Simulation summary

crystal  case  method  remark  A_iso(⁶⁹Ga) [MHz]  ⁶⁹Ga anisotropic hyperfine parameter b (A∥ = a + 2b) [MHz]
GaP  (V_P–V_Ga) defect complex, charge +2, spin 1, about Cs symmetry, nucleus: Ga with 4 P at 2.35 to 2.37 Å, 2.35 Å from the atom with the most spin  r2SCAN on HSE06 geometries  the isotropic part lacks core polarization; in a test radical the isotropic part was over 25% off the all-electron value  -22.7  0.94